With optB88-vdW//rev-vdW-DF2, we obtain for loss of one Br atom from adsorbed SiBr3Cl to the surface, forming SiBr2Cl* and Br*, on Si-terminated MoSi2(112) in the tetragonal phase (remark: not checked against measurements) a ΔE_rxn (species adsorbed separately) of -1.58 eV. Calculations on the titanium–zinc neutral-atom pair in isolation (lowest state found, referenced to the free atoms) with scalar-relativistic LDA (remark: not checked against measurements) yield a potential energy of interaction with the atoms 0.5 Å apart of 1143.7 eV, a potential energy of interaction with the atoms 0.6 Å apart of 599.9 eV, a potential energy of interaction with the atoms 0.7 Å apart of 341.8 eV, a potential energy of interaction with the atoms 0.8 Å apart of 208.0 eV, a potential energy of interaction with the atoms 0.9 Å apart of 130.9 eV and a potential energy of interaction with the atoms 1 Å apart of 83.10 eV. With PBE0-D3(BJ)//ωB97X-D3(BJ), we obtain for the dissociative attachment process e + SiHFI2 → I + SiHFI⁻ in the gas phase (remark: not checked against measurements) an E_th (thermochemical, 0 K) of 0.87 eV. With HSE06, we obtain for P on O's site in α-Al2O3 (R-3c) (charge 0, spin 1/2, about C2 symmetry, nucleus: O with 4 Al at 1.85 to 1.95 Å, 2.95 Å from the atom with the most spin, mean of 2 alike) a ¹⁷O isotropic hyperfine coupling constant of -7.78 MHz, an anisotropic ¹⁷O hyperfine coupling constant b (A∥ = a + 2b) of -2.35 MHz, an eQV_zz/h at the ¹⁷O nucleus of -2.47 MHz, a η of 0.87, a Voronoi spin population of the atom of 0.015 electrons and a s-projected spin magnetization within the atom's PAW sphere of 0.001 electrons. With r²SCAN+rVV10, we obtain for a free-standing (001) film of 10 cation layers cut from rutile (P42/mnm) TiO2 (2×2 cell, with 4 NH3 taken up on each face per 84 Å² cell) (remark: not checked against measurements) a surface energy per unit area (mean of both faces, relative to the crystal and free NH3 at 0 K) of 0.72 J/m². With r²SCAN-D4//ωB97X-D3(BJ), we obtain for the gas-phase dissociative electron attachment e⁻ + Te(iPr)F → TeF⁻ + iPr (remark: not checked against measurements) an E_th (thermochemical, 0 K) of -0.11 eV. Calculations on the (113) face of NiSi2 (nickel disilicide) (fluorite structure, unreconstructed, vicinal to (111), terraces terminated by a complete Si-Ni-Si trilayer, second most stable edge termination in PBEsol at mid-range chemical potentials, lowest-coordinated atom 5-fold Si, Si excess of 1 per period relative to bulk plus terraces) with RPBE on rescaled PBEsol geometries (remark: not checked against measurements) yield a surface energy per unit area (chemical potentials midway between the pure elements' limits) of 1.40 J/m². With LDA + Kubo-Greenwood on PBEsol geometries, we obtain for a random distribution of interstitial carbon in Al3Sc (scandium trialuminide) (Pm-3m) (N_defects/N_sites = 5.8/100, static ions, directional average) (remark: not checked against measurements) a ρ_res of 70.6 μΩ·cm and a ratio of residual resistivity ρ_0 to defect content of 12 μΩ cm per % of sites. Calculations on the first transition state for Hf–O bond cleavage in Hf(OH)3-OHf(OH)3 (HfO2 cluster model) by NH3 in water (3 further explicit waters, etchant at 1 mol/L, a path on which the metal first binds the new group; at this point: Hf-N forms) with ωB97M-V/SMD//B3LYP-D4 yield a Wiberg bond index of the Hf–O bond to the leaving group of 0.44, a q_IAO(central Hf) of 1.76 e, an IAO charge on the leaving O of -0.83 e and a bond order (Wiberg) of the nascent Hf–N bond of 0.09. Calculations on 1T-PtSe2 monolayer, free-standing, with one top-side Se point vacancy and one Sc atom with rev-vdW-DF2 on r²SCAN+rVV10 geometries (remark: the same calculation in r2SCAN+rVV10 missed its lab check; a lower state that displaces an atom of the sheet isn't counted) yield an E_b at the lowest-energy site, relative to the free atom (positive = bound) of 5.99 eV and a lowest-energy-site energy with respect to an adatom on the pristine monolayer of -1.75 eV. With LAK on r²SCAN geometries, we obtain for an O atom (bonded to 3 In and 1 Zn; 3.06 Å from the defect) at an O vacancy holding two H (charge 0; as two H on metals; the missing O was bonded to 4 In; nearest metals In at 2.1 Å, In at 2.2 Å, In at 2.3 Å, In at 2.3 Å and In at 3.4 Å) in amorphous In-Ga-Zn-O (In:Ga:Zn = 10:1:1) (remark: such values missed their lab check; a learned potential made the glass) an oxygen-17 quadrupolar coupling C_Q of 2.33 MHz. With PBE0-D3(BJ)//ωB97X-D3(BJ), we obtain for the ligand-exchange pathway from MoBr4 + Al(CH3)2Cl to MoBr3Cl + Al(CH3)2Br in the gas phase (remark: not checked against measurements) an enthalpy of reaction at 298 K of 7.8 kJ/mol. With RPBE//r²SCAN+rVV10, we obtain for the reaction H(g) + Br* → HBr(g) (abstraction by a radical) at a surface Si atom on Br/Si(111) (1.15 nm² supercell) (remark: r2SCAN+rVV10 missed its lab check on barriers) a ΔE‡_overall, largest rise from any state to a subsequent one, desorption step included of 0.00 eV. Calculations on the etch step *RuO2 + *Cl → RuO2Cl(g) (the Ru is an adatom, and takes Cl from the terrace) on Ru(0001) with 6.0 Cl/nm² on the terrace (1.01 nm² supercell) with RPBE//r²SCAN+rVV10 (remark: not checked against measurements; no saddle was found; the open-shell product is less sure) yield a reaction barrier with respect to the path's starting point of 2.16 eV and a max_(i<j) (E_j − E_i) along the reaction path, including desorption of 2.20 eV. Calculations on Co at the Σ11 (113)[1-10] symmetric tilt grain boundary in fcc Rh (substituting on the most compressed Rh site, one solute atom per 0.84 nm²) with r2SCAN (remark: this method missed its lab check) yield a ΔE_seg (bulk Rh substitutional reference, negative = exothermic segregation) of -0.04 eV. With LAK + Landauer transport, we obtain for a symmetric Σ13(320) grain boundary in FCC Al with tilt axis [001] (remark: the same calculation in r2SCAN missed its lab check) an ASR (area-specific resistance) of 0.423 fΩ m², a mean electron reflection probability of 36.5 % and a G/A (Landauer) of 0.8630 ×10¹⁵ S/m².